1. Ti2PBr in P-6m2, (11-20) surface, 6.7 Å film: SevenNet-l3i5 (machine-learned potential) surface energy σ 0.86 J/m2
2. zinc-blende cadmium monosulfide in F-43m, (110) slab, 10.3 Å thick film: PBE (remark: doubtful: it includes the strain energy of another functional's geometry) surface energy σ 0.36 J/m2